First-principles data

At the r²SCAN level, TaAu3Zn2 (space group P4/mmm) shows an average QTAIM atomic volume of Ta of 14.4 Å³, an average QTAIM atomic volume of Au of 19.8 Å³ and an average QTAIM atomic volume of Zn of 11.6 Å³.

At the r²SCAN level, Hf2RhAu (space group P4/mmm, No. 123) shows an average QTAIM atomic volume of Hf of 13.9 Å³, an average QTAIM atomic volume of Rh of 21.5 Å³ and an average QTAIM atomic volume of Au of 23.9 Å³.

At the r²SCAN level, Ag3OF2 (space group C2/m, No. 12) shows an average QTAIM atomic volume of Ag of 16.7 Å³, an average QTAIM atomic volume of O of 11.0 Å³ and an average QTAIM atomic volume of F of 11.8 Å³.

According to r²SCAN, YMg3Au2 (space group Pmc2_1, No. 26) has an average QTAIM atomic volume of Y of 16.7 Å³, an average QTAIM atomic volume of Mg of 7.5 Å³ and an average QTAIM atomic volume of Au of 44.2 Å³.